Simulation summary

[r²SCAN] Ca2Ag2In in P4/mbm, element: H: mean binding energy of the H that fills it = 0.20 eV
[r²SCAN] La2Cu2In in #127, element: H: mean binding energy of the H that fills it = 0.61 eV